At the DFT (LDA) level, polar orthorhombic (Pca21) Hf0.5Zr0.5O2 with Sc on 12.5% of the cation sites and W on 6.25% of the cation sites (stress-free, one quasi-random Hf13Zr13Sc4W2O64 cell, uniform polarization reversal with oxygen crossing the cation planes, through Pbcm) (remark: the same calculation in r2SCAN+rVV10 missed its lab check; real films switch at far lower fields) shows an intrinsic coercive field for forward switching, from the steepest slope of the energy path of 17.9 MV/cm and a theoretical intrinsic coercivity from the steepest slope of the polarization-reversal path, backward of 18.7 MV/cm. At the DFT-r2SCAN level, vacancy-compensated Sc-doped Pca2₁ HfO₂, Sc on 12.5% of cation sites and vacancies on 3.12% of O sites (Hf₂₈Sc₄O₆₂ SQS (one configuration), (111) film strained biaxially by -2%, collective polarization reversal, anions crossing the cation planes, Pbcm-mediated) (remark: the same calculation in r2SCAN+rVV10 missed its lab check; includes an atom's hop to another site; real films switch at far lower fields) shows an intrinsic coercive field for forward switching, from the steepest slope of the energy path of 21.6 MV/cm and a theoretical intrinsic coercivity from the steepest slope of the polarization-reversal path, backward of 22.4 MV/cm. At the r²SCAN+rVV10 level, Y,Nb-codoped polar orthorhombic HfO₂ (Pca2₁) with 6.25% Y and 6.25% Nb on the cation sites (uniform switching with polar-spacer interchange, (001) film, ε_biax = +2%, one quasirandom Hf₂₈Y₂Nb₂O₆₄ cell) (remark: this method missed its lab check; the path passes a structure below both polar states; real films switch at far lower fields) shows an intrinsic coercive field for forward switching, from the steepest slope of the energy path of 23.6 MV/cm and a theoretical intrinsic coercivity from the steepest slope of the polarization-reversal path, backward of 34.9 MV/cm. According to DFT (LDA), lithium- and niobium-codoped wurtzite GaN, with 4.17% and 4.17% of cation sites occupied, respectively (fully relaxed, one Ga₄₄Li₂Nb₂N₄₈ SQS, uniform switching through the layered hexagonal (P6_3/mmc) structure) (remark: the same calculation in r2SCAN+rVV10 missed its lab check; real films switch at far lower fields) has an intrinsic coercive field for forward switching, from the steepest slope of the energy path of 33.0 MV/cm and a theoretical intrinsic coercivity from the steepest slope of the polarization-reversal path, backward of 31.1 MV/cm. According to DFT (LDA), vacancy-compensated Ga-doped Pca2₁ Hf₀.₇₅Zr₀.₂₅O₂, Ga on 12.5% of cation sites and vacancies on 3.12% of O sites (zero stress, single Hf₂₁Zr₇Ga₄O₆₂ SQS, homogeneous polarization switching via Pbcm, O ions crossing the cation planes) (remark: the same calculation in r2SCAN+rVV10 missed its lab check; includes an atom's hop to another site; real films switch at far lower fields) has an intrinsic coercive field for forward switching, from the steepest slope of the energy path of 18.0 MV/cm and a theoretical intrinsic coercivity from the steepest slope of the polarization-reversal path, backward of 14.2 MV/cm. According to DFT (LDA), Ca,W-codoped polar orthorhombic Hf₀.₅Zr₀.₅O₂ (Pca2₁) with 3.12% Ca and 3.12% W on the cation sites (zero stress, one Hf₁₅Zr₁₅CaWO₆₄ SQS supercell, coherent switching path through the t-phase) (remark: the same calculation in r2SCAN+rVV10 missed its lab check; real films switch at far lower fields) has an intrinsic coercive field for forward switching, from the steepest slope of the energy path of 12.4 MV/cm and a theoretical intrinsic coercivity from the steepest slope of the polarization-reversal path, backward of 12.7 MV/cm. At the DFT (LDA) level, Mg,Mo-codoped polar orthorhombic ZrO₂ (Pca2₁) with 6.25% Mg and 6.25% Mo on the cation sites (zero stress, single Zr₂₈Mg₂Mo₂O₆₄ SQS, homogeneous polarization switching via Pbcm, O ions crossing the cation planes) (remark: the same calculation in r2SCAN+rVV10 missed its lab check; real films switch at far lower fields) shows an intrinsic coercive field for forward switching, from the steepest slope of the energy path of 13.9 MV/cm and a theoretical intrinsic coercivity from the steepest slope of the polarization-reversal path, backward of 12.9 MV/cm. At the DFT-PBEsol level, wurtzite GaN with Sr on 4.17% of the cation sites and Hf on 4.17% of the cation sites (stress-free, one quasi-random Ga44Sr2Hf2N48 cell, uniform polarization reversal through the layered hexagonal structure) (remark: the same calculation in r2SCAN+rVV10 missed its lab check; real films switch at far lower fields) shows an intrinsic coercive field for forward switching, from the steepest slope of the energy path of 35.3 MV/cm and a theoretical intrinsic coercivity from the steepest slope of the polarization-reversal path, backward of 34.3 MV/cm.